Within PBEsol, NaCu2PSeS3 (space group No. 8) (remark: doubtful) is found to have an electron band mass of 0.23 mₑ.
Within PET-OMat-S+D3(BJ) (machine-learned potential), K2GeH6 (space group No. 164) is found to have an E_f of -0.1 eV atom⁻¹.